Simulation summary

cubic manganese rhodium telluride (Mn₄Rh₃Te₄) [#215]; r2SCAN; atomic volume: 20.4 Å3/atom